DFT results

- 4H-SiC, F atom occupying a C lattice site neighboring a vanadium atom occupying a Si lattice site, 4H polytype, charge -1, Cs symmetry, atom: the defect's F, with 1 Si and 1 V as neighbours: HSE06 at r2SCAN's lattice Einstein frequency along the stiffest axis (all other atoms fixed) 731 cm^-1